Calculated properties

[rVV10] HfZrTi₂S₈ [P1̄] (remark: doubtful: the cell and its end members may not have kept one structure): energy of mixing from ZrTiS4 and HfTiS4 in the C2/m structure = 0.185 meV/atom